crystal; symmetry; system; theory; result
elpasolite InKRb2F6; -; +3.6% biaxial strain in the (001) plane; r2SCAN; "density 3.609 g/cm³; mean distance to the nearest neighbour 2.362 Å; shortest distance from In to its first shell of neighbours 2.062 Å; longest distance from In to its first shell of neighbours 2.106 Å; strain normal to the (001) plane -0.994 %"
tetragonal GeSnSSe; P4/mmm; -; PBE; "density 5.200 g/cm³; mean distance to the nearest neighbour 2.867 Å; lattice constant a 4.103 Å; lattice constant c 5.734 Å; mean distance from the Ge site to its 6 nearest neighbours 2.890 Å"